[HSE06 + transition-state theory with r2SCAN prefactors] O2 interstitial in amorphous InGaZnO4 with a low mass density of 5.24 g cm⁻³, mean over sites next to voids (remark: a learned potential made the glass; not checked against measurements; only 4 of 8 sites gave a value; it may sooner change its charge at most sites; a lower hop is often missed; one hop doesn't show how mobile it is): log10 of the hop frequency (s⁻¹) of O2 over its lowest migration barrier at 100 °C, q = 0 = -16.7, log10 of the hop frequency (s⁻¹) of O2 over its lowest migration barrier at 250 °C, q = 0 = -8.8, log10 of the hop frequency (s⁻¹) of O2 over its lowest migration barrier at 400 °C, q = 0 = -4.5